Calculations on the etch step (*O)2(*S)SiF + HF(g) + NH3(g) → (*O)2SiF2 + *SH + NH3(g) (HF breaking the Si-S back bond, with NH3 as the proton's relay; S in place of one of the site's O neighbours) on α-cristobalite SiO2(101) with 4.9 single silanols per nm² (1.63 nm² cell) with r2SCAN+rVV10 (remark: not checked against measurements) yield a reaction energy (from the separated reactants to the separated products) of -0.17 eV, a reaction energy (from the separated reactants to the separated products, at the best site found) of -0.22 eV, a reaction energy (from the separated reactants to the adsorbed products, before desorption) of -0.94 eV and a desorption energy of the gaseous product of 0.77 eV.

Calculations on the band of the skeletal bend at C bonded to Ni and O (mixed with the skeletal bend at Ni bonded to three C and three Ru; 2 modes per cell) at the reacting site after the step Ni(CO)4 → Ni(CO)3* + CO* on Ru(0001) (clean) (1.0 nm² cell) with rev-vdW-DF2 (remark: not checked against measurements; the product may have lower forms) yield an infrared intensity (per cell, field normal to the surface) of 0.1 km/mol.

Calculations on one impact of a neutral 75 eV Ar atom on fluorinated monoclinic HfO2(-111), with 18.3 F per nm² (incident along the normal, aimed at a point 0.1 Å from the highest Hf atom, on a line that passes 0.54 Å from F 1.8 Å above the top and 0.10 Å from Hf at the top, slab at 0 K) with RPBE on r2SCAN geometries (remark: not checked against measurements; one trajectory, not a mean) yield a lasting energy change (of the relaxed slab and whatever left it, at rest, over the untouched slab and the free projectile) of 6.93 eV.

With r2SCAN ΔSCF on r2SCAN+rVV10 geometries, we obtain for a surface Si atom (bonded to 4 Si, and to Ni of the adsorbate; 1.1 Å below the adsorbate-free surface's top heavy atom) beside the adsorbed product of the step Si-H* + Ni(acac)2 → Si-Ni(acac)* + Hacac on hydrogen-passivated Si(100)-2×1 surface with a single H on every dimer atom (coverage 0.85 per nm²) (remark: its lab check passed, but had no case like this; the product may have lower forms) a core-level Si 2p3/2 binding energy (from the vacuum level of the adsorbate-free surface, calibrated to one measured line) of 103.92 eV, a core-level Si 2p3/2 binding-energy shift (relative to the substrate's own line) of 0.07 eV, an initial-state part of the Si 2p3/2 shift (relative to the substrate's own line) of 0.04 eV and a final-state (screening) part of the Si 2p3/2 shift (relative to the substrate's own line) of 0.03 eV.

With r2SCAN ΔSCF on r2SCAN+rVV10 geometries, we obtain for a C atom (bonded to 3 H and C; one of 3 alike) of intact adsorbed tBuNHNH2 on bare Cu(111) (coverage 1.14 per nm²) (remark: not checked against measurements; the hole is probably overscreened in this small cell) a core-level C 1s binding-energy shift (relative to C bonded to 3 H and C in gaseous tBuNHNH2, a mean over 3 such atoms, after adding the adsorbate-free surface's work function) of 0.15 eV and a final-state (screening) part of the C 1s shift (relative to C bonded to 3 H and C in gaseous tBuNHNH2, a mean over 3 such atoms, after adding the adsorbate-free surface's work function) of -1.81 eV.

With HSE, we obtain for Mg on B's site next to Si on B's site in h-BN [P63/mmc] (at the measured lattice, charge +1, spin 1/2, about C1 symmetry, nucleus: N with 1 B at 1.39 Å, 1 Si at 1.63 Å and 1 Mg at 1.97 Å, 2.6 Å from the atom with the most spin) a principal ¹⁴N hyperfine value (smallest in size) of 19.3 MHz, a principal ¹⁴N hyperfine value (middle in size) of 19.7 MHz, a principal ¹⁴N hyperfine value (largest in size) of 37.0 MHz and a core-polarization part of the isotropic ¹⁴N hyperfine coupling of -5.37 MHz.

Calculations on one Pb atom on suspended single-layer 1H-MoSe$_{2}$ containing one Mo vacancy (where it lands, in a periodic sheet of 80 atoms) with HSE06+rVV10 on r2SCAN+rVV10 geometries yield a highest filled level relative to the vacuum (on the atom's side) of -5.29 eV and a lowest empty level relative to the vacuum (on the atom's side) of -4.49 eV.

With r²SCAN, we obtain for $\mathrm{Li_{Pt}}$ in PtAl$_{2}$ [Fm$\bar{3}$m] a Bader charge of Li of 0.79 e, a magnetic moment of Li of 0 μB, a relaxation volume of 2.5 Å³ and a shortest Li-Al distance of 2.62 Å.